Computed values

[PBEsol ΔSCF on r2SCAN+rVV10 geometries] α-cristobalite SiO2(101) surface with 4.9 single silanol groups per nm², C atom (in a molecule with no bond to the surface; bonded to 2 O and C) of intact adsorbed EtCOOH, surface coverage 0.61 nm⁻² (remark: its lab check passed, but had no case like this): C 1s XPS binding energy referred to the vacuum level of the surface before adsorption and calibrated to a single measured peak = 294.72 eV